PdCo3N [Pm-3m], neutral hydrogen in an interstitial position, 35-site supercell by r²SCAN -> density of states within about 0.4 eV of the Fermi level 0.619 states/eV per atom, spin polarisation near the Fermi level -74.89 %, net spin moment of the cell 38.38 μB, largest spin moment on one atom 1.783 μB
Ga3Al3Co5 [Imm2] by r²SCAN -> mean distance from Al to its 12 nearest neighbours 2.606 Å
AgPt2Te3 [P-3m1] by MS-PBEl -> density of states within about 0.4 eV of the Fermi level 0.349 states/eV per atom
Ti4GaGe7 [C2], Pb substituting for Ge (site 1 of 5), 1 in 28 by SevenNet-l3i5 (machine-learned potential) -> substitution energy 1.38 eV
HfFe5 [F-43m] by RPA@PBEsol (remark: doubtful: it includes the strain energy of another functional's geometry) -> formation energy -0.16 eV/atom
Sn6Te2Se3 [C2] by MS0 (remark: doubtful: it includes the strain energy of another functional's geometry) -> formation energy -0.16 eV/atom
Al5Co6Nb [Cmmm] by GGA-PBEsol -> magnetic moment 0.17 μB/atom
Au7InGe2(100) surface [I4/mmm], 8.7 Å thick by r²SCAN -> density of states within about 0.2 eV of the Fermi level 0.278 states/eV per atom